{"formula": "wurtzite-type GaN substituted with zinc on 6.25% of the cation sites and compensating nitrogen vacancies on 2.08% of the nitrogen sites", "case": "fully relaxed, single Ga45Zn3N47 SQS, single domain", "xc": "r2SCAN", "remark": "not checked against measurements", "stiffness matrix element C11 [GPa]": 332, "stiffness matrix element C12 [GPa]": 126, "stiffness matrix element C13 [GPa]": 91, "stiffness matrix element C33 [GPa]": 369, "stiffness matrix element C44 [GPa]": 88}
{"formula": "a-InGaZnO4 (cooled at 3 K/ps) with interstitial H", "case": "N = 168 atoms, sample 2", "xc": "r2SCAN", "remark": "a learned potential made the glass; the activation energy is too high, to judge by measurements", "percolation barrier for migration, referenced to the deepest site, charge +1 [eV]": 1.32}